First-principles data

| formula | symmetry | system | theory | E_onset (α = 10 μm⁻¹) [eV] | optical reflectivity at a wavelength of 589 nm [%] | refractive index n (λ = 589 nm) | optical constant k at λ = 589 nm | refractive index n (λ = 193 nm) | optical constant k at λ = 193 nm |
|---|---|---|---|---|---|---|---|---|---|
| double perovskite RuLa₂LiO₆ | - | under biaxial strain of +2.4% in the (001) plane, other dimensions fixed | r²SCAN | 2.345 | 24.34 | 2.943 | 0.110 | 2.224 | 1.110 |
| Mg₃TeSe₂ | Immm | - | r²SCAN | 3.699 | 21.71 | 2.745 | 0.009 | 2.447 | 2.119 |